Calculations on AlGaAg2O4 (Pnnm, no. 58) with r²SCAN yield a lowest zone-center optical phonon frequency (negative if imaginary) of 38.77 cm⁻¹. Calculations on CuPdZrMg (F-43m, no. 216) with rev-vdW-DF2 yield a cell volume per atom of 16.8 Å3/atom. Calculations on Zn3S2Te (I-4m2, no. 119) (-1.5% strain applied along the [001] axis) with HSE yield a theoretical direct gap E_g,dir of 2.255 eV. With DFT-LDA, we obtain for Ca2TeCl2 (P-3m1, no. 164) a m_e* of 0.51 mₑ. With r²SCAN, we obtain for D019 Ir3Mo (remark: without LO-TO splitting) a highest optical phonon frequency at Γ of 216 cm⁻¹. Calculations on MoSi5C6 (P3m1, no. 156) with PBEsol+DMFT yield a largest persistent d-electron local moment in the paramagnet of 0.157 μB, a maximum short-time (τ = 0) d-shell moment of 1.751 μB and a quasiparticle mass enhancement 1/Z of 1.127. Calculations on InK3Br4 (I4/mmm, no. 139) with DFT-LDA yield a Debye temperature derived from elastic moduli of 165.3 K. Calculations on ordered BaAs0.5P3.5 (P1, no. 1) with SOGGA11-X yield a theoretical E_gap of 2.71 eV. Calculations on TaMg3N3 (Cmcm, no. 63) (+2% biaxial strain parallel to (100)) with GGA-PBEsol (remark: without LO-TO splitting) yield a highest optical phonon frequency at Γ of 852 cm⁻¹. With HSEsol, we obtain for Si5C (P3m1, no. 156) (at p = 4 GPa) an average DOS within approximately ±0.2 eV of the Fermi level of 0.050 states/eV per atom. Calculations on RbCdLaF6 (P312) with r²SCAN yield an E_form of -3.36 eV atom⁻¹. With mBEEF, we obtain for V2PtSi2 (Immm) an average DOS within approximately ±0.2 eV of the Fermi level of 0.600 states/eV per atom. Calculations on AuKRbAs (Ama2, no. 40) with r²SCAN (remark: without LO-TO splitting) yield a highest optical phonon frequency at Γ of 207 cm⁻¹. Calculations on BeOsGe (I4mm) with GGA-PBEsol yield a m_e* of 0.47 mₑ. Calculations on NiPtGeSi (Pmm2, no. 25) with HSE yield an average DOS within approximately ±0.2 eV of the Fermi level of 0.166 states/eV per atom, an avg. Fermi velocity v_F of 8.178 10⁵ m/s, an arithmetic mean of the Voigt and Reuss shear moduli of 65.85 GPa, a Young's modulus (Voigt–Reuss–Hill average) of 175.0 GPa, a Poisson's ratio (Hill) of 0.329 and a polycrystalline P-wave velocity of 4.912 km/s. With TM, we obtain for Si4Ge3C (P-43m, no. 215) an average DOS within approximately ±0.4 eV of the Fermi level of 0.114 states/eV per atom and an enthalpy of mixing ΔH_mix from the F-43m end members SiC and SiGe of 259.2 meV atom⁻¹.